Calculated properties

formula, symmetry, method, result
K2Zn(NH2)4, P-1, r2SCAN + spin-orbit coupling, valence spin splitting 0.00 meV; valence spin splitting coefficient α 0.00 eV Å; conduction spin splitting 0.00 meV; conduction spin splitting coefficient α 0.00 eV Å
HfZnPN, R-3m, r2SCAN + spin-orbit coupling, valence spin splitting 0.00 meV; valence spin splitting coefficient α 0.00 eV Å; conduction spin splitting 0.00 meV; conduction spin splitting coefficient α 0.00 eV Å
SrP6N12H4, Fmm2, r2SCAN + spin-orbit coupling, valence spin splitting 0.00 meV; conduction spin splitting 0.00 meV
SnTaNbO6, Cm, r2SCAN + spin-orbit coupling, valence spin splitting 16 meV; conduction spin splitting 0.00 meV; conduction spin splitting coefficient α 0.14 eV Å